rev-vdW-DF2 run on bare wurtzite ZnO(10-10), ordered monolayer of the thiol C6HF5S (R-SH → RS* + H*, R = pentafluorophenyl, H* on a surface anion), 2.39 molecules per nm², 2 per cell (remark: not checked against measurements) finished: reaction energy per molecule (from the uncoated surface and the gas, negative if favourable) = -2.24 eV, reaction energy per area (from the uncoated surface and the gas, negative if favourable) = -5.3 eV/nm²
BEEF-vdW on rev-vdW-DF2 geometries run on bare tetragonal W2N(001), of the β-Mo2N type, ordered monolayer of the thiol C18H38S (R-SH → RS* + ½ H2, R = octadecyl), 3.64 molecules per nm², 2 per cell (remark: not checked against measurements; the uncoated surface has a lower, rebuilt form) finished: reaction energy per molecule (from the uncoated surface and the gas, negative if favourable) = -3.06 eV
BEEF-vdW on rev-vdW-DF2 geometries run on Al(111) (clean surface), ordered monolayer of the sulfonic acid C4H10O3S (R-SO3H → RSO3* + ½ H2, R = butyl), 4.15 molecules/nm², 2 per cell (remark: not checked against measurements; a thicker slab binds a little more weakly) finished: reaction energy per molecule (from the uncoated surface and the gas, negative if favourable) = -2.21 eV
BEEF-vdW on rev-vdW-DF2 geometries run on Ru(0001) (clean surface), ordered monolayer of the phosphonic acid C18H39O3P (R-PO(OH)2 → RPO3H* + ½ H2, R = octadecyl), 3.17 molecules/nm², 1 per cell (remark: not checked against measurements) finished: reaction energy per molecule (from the uncoated surface and the gas, negative if favourable) = -2.40 eV, work function of the uncoated surface = 5.23 eV
r²SCAN+rVV10 on rev-vdW-DF2 geometries run on bare tetragonal SrTiO3(001), TiO2-ended, ordered monolayer of the thiol C6H6S (R-SH → RS* + H*, R = phenyl, H* on a surface anion), 3.3 molecules/nm², 1 per cell (remark: not checked against measurements) finished: reaction energy per molecule (from the uncoated surface and the gas, negative if favourable) = -1.69 eV
rev-vdW-DF2 run on bare Co(0001), ordered monolayer of the carboxylic acid C7HF5O2 (R-COOH → RCOO* + ½ H2, R = pentafluorophenyl), 3.17 molecules per nm², 2 per cell (remark: not checked against measurements) finished: reaction energy per molecule (from the uncoated surface and the gas, negative if favourable) = -1.45 eV, reaction energy per area (from the uncoated surface and the gas, negative if favourable) = -4.6 eV/nm², work function of the uncoated surface = 5.23 eV
optB88-vdW on rev-vdW-DF2 geometries run on bare ZrN(100), ordered monolayer of the thiol C8H18S (R-SH → RS* + ½ H2, R = octyl), 4.77 molecules per nm², 1 per cell (remark: not checked against measurements) finished: reaction energy per molecule (from the uncoated surface and the gas, negative if favourable) = -2.82 eV
r²SCAN+rVV10 on rev-vdW-DF2 geometries run on W(110) (clean surface), ordered monolayer of the phosphonic acid C6H2F5O3P (R-PO(OH)2 → RPO3H* + ½ H2, R = pentafluorophenyl), 2.83 molecules/nm², 1 per cell (remark: not checked against measurements) finished: reaction energy per molecule (from the uncoated surface and the gas, negative if favourable) = -3.13 eV, work function of the uncoated surface = 5.02 eV
optB88-vdW on rev-vdW-DF2 geometries run on bare NiAl(110), ordered monolayer of the amine C10H6F17N (R-NH2 → RNH2*, R = 1H,1H,2H,2H-perfluorodecyl), 3.46 molecules per nm², 2 per cell (remark: not checked against measurements) finished: reaction energy per molecule (from the uncoated surface and the gas, negative if favourable) = -2.01 eV
BEEF-vdW on rev-vdW-DF2 geometries run on pristine TiN(100), ordered monolayer of the thiol C6H5F9S (R-SH → RS* + ½ H2, R = 1H,1H,2H,2H-perfluorohexyl), 3.74 molecules/nm², 2 per cell (remark: not checked against measurements) finished: reaction energy per molecule (from the uncoated surface and the gas, negative if favourable) = -1.42 eV, work function of the uncoated surface = 3.14 eV
r²SCAN+rVV10 on rev-vdW-DF2 geometries run on bare MgO(100), ordered monolayer of the phosphonic acid C6H7O3P (R-PO(OH)2 → RPO3H* + H*, R = phenyl, H* on a surface anion), 3.25 molecules per nm², 2 per cell (remark: not checked against measurements) finished: reaction energy per molecule (from the uncoated surface and the gas, negative if favourable) = -2.79 eV
BEEF-vdW on rev-vdW-DF2 geometries run on pristine RuAl(110), ordered monolayer of the amine C8H19N (R-NH2 → RNH2*, R = octyl), 5.32 molecules/nm², 2 per cell (remark: not checked against measurements; r2SCAN+rVV10's magnetism here may be an artefact) finished: reaction energy per molecule (from the uncoated surface and the gas, negative if favourable) = -1.06 eV, work function of the uncoated surface = 4.91 eV
BEEF-vdW on rev-vdW-DF2 geometries run on bare monoclinic ZrO2(-111), ordered monolayer of the alcohol C10H5F17O (R-OH → RO* + H*, R = 1H,1H,2H,2H-perfluorodecyl, H* on a surface anion), 3.38 molecules per nm², 3 per cell (remark: not checked against measurements; protons moved, so the layer isn't quite the equation's product) finished: reaction energy per molecule (from the uncoated surface and the gas, negative if favourable) = -1.72 eV
BEEF-vdW on rev-vdW-DF2 geometries run on bare Ag(111), ordered monolayer of the thiol C12H23F3S (R-SH → RS* + ½ H2, R = 12,12,12-trifluorododecyl), 3.97 molecules per nm², 2 per cell (remark: not checked against measurements; without the metal adatoms that real thiolates bind) finished: reaction energy per molecule (from the uncoated surface and the gas, negative if favourable) = -1.06 eV
BEEF-vdW on rev-vdW-DF2 geometries run on diamond(111) with complete H termination of the top C atoms, one H each, ordered monolayer of the alkyne C20H38 (C-H* + R-C≡CH → C-CH=CHR*, R = octadecyl), 3.65 molecules/nm², 1 per cell (remark: not checked against measurements) finished: reaction energy per molecule (from the uncoated surface and the gas, negative if favourable) = -2.04 eV
BEEF-vdW on rev-vdW-DF2 geometries run on Ta(110) (clean surface), ordered monolayer of the phosphonic acid C12H24F3O3P (R-PO(OH)2 → RPO3H* + ½ H2, R = 12,12,12-trifluorododecyl), 3.72 molecules/nm², 2 per cell (remark: not checked against measurements) finished: reaction energy per molecule (from the uncoated surface and the gas, negative if favourable) = -3.52 eV, work function of the uncoated surface = 5.00 eV
rev-vdW-DF2 run on pristine GaN(10-10), ordered monolayer of the amine C18H39N (R-NH2 → RNH2*, R = octadecyl), 3.04 molecules/nm², 1 per cell (remark: not checked against measurements; protons moved, so the layer isn't quite the equation's product) finished: reaction energy per molecule (from the uncoated surface and the gas, negative if favourable) = -3.44 eV, reaction energy per area (from the uncoated surface and the gas, negative if favourable) = -10.5 eV/nm²
rev-vdW-DF2 run on Si(111), with one OH on each top Si atom, ordered monolayer of the silanetriol C8H20O3Si (O-H* + R-Si(OH)3 → O-Si(OH)2R* + H2O, R = octyl), 3.91 molecules per nm², 2 per cell (remark: not checked against measurements; the silanes aren't cross-linked) finished: reaction energy per molecule (from the uncoated surface and the gas, negative if favourable) = -1.45 eV, reaction energy per area (from the uncoated surface and the gas, negative if favourable) = -5.7 eV/nm²
optB88-vdW on rev-vdW-DF2 geometries run on Au(111) (clean surface), ordered monolayer of the phosphonic acid C11H23O3P (R-PO(OH)2 → RPO3H* + ½ H2, R = undec-10-enyl), 3.43 molecules/nm², 1 per cell (remark: not checked against measurements; without the herringbone reconstruction) finished: reaction energy per molecule (from the uncoated surface and the gas, negative if favourable) = -1.68 eV
BEEF-vdW on rev-vdW-DF2 geometries run on bare rutile TiO2(110), ordered monolayer of the phosphonic acid C11H25O4P (R-PO(OH)2 → RPO3H* + H*, R = 11-hydroxyundecyl, H* on a surface anion), 5.23 molecules/nm², 2 per cell (remark: not checked against measurements; sensitive to the slab's thickness; not every molecule is bonded to the surface; protons moved, so the layer isn't quite the equation's product) finished: reaction energy per molecule (from the uncoated surface and the gas, negative if favourable) = -2.11 eV
r²SCAN+rVV10 on rev-vdW-DF2 geometries run on Ni(111) (clean surface), ordered monolayer of the amine C4H11N (R-NH2 → RNH2*, R = butyl), 5.5 molecules/nm², 2 per cell (remark: not checked against measurements) finished: reaction energy per molecule (from the uncoated surface and the gas, negative if favourable) = -1.10 eV, work function of the uncoated surface = 5.02 eV
rev-vdW-DF2 run on bare CoSi2(111), ending in a Si-Co-Si trilayer, ordered monolayer of the thiol C10H5F17S (R-SH → RS* + ½ H2, R = 1H,1H,2H,2H-perfluorodecyl), 3.28 molecules/nm², 2 per cell (remark: not checked against measurements) finished: reaction energy per molecule (from the uncoated surface and the gas, negative if favourable) = -2.00 eV, reaction energy per area (from the uncoated surface and the gas, negative if favourable) = -6.6 eV/nm², work function of the uncoated surface = 5.32 eV
rev-vdW-DF2 run on bare La2O3(0001) in its hexagonal polymorph, ordered monolayer of the carboxylic acid C11H5F17O2 (R-COOH → RCOO* + H*, R = 1H,1H,2H,2H-perfluorodecyl, H* on a surface anion), 2.49 molecules/nm², 1 per cell (remark: not checked against measurements; includes a rearrangement of the surface) finished: reaction energy per molecule (from the uncoated surface and the gas, negative if favourable) = -2.53 eV, reaction energy per area (from the uncoated surface and the gas, negative if favourable) = -6.3 eV/nm²
optB88-vdW on rev-vdW-DF2 geometries run on bare Nb(110), ordered monolayer of the amine C4H11N (R-NH2 → RNH2*, R = butyl), 5.21 molecules per nm², 2 per cell (remark: not checked against measurements) finished: reaction energy per molecule (from the uncoated surface and the gas, negative if favourable) = -1.22 eV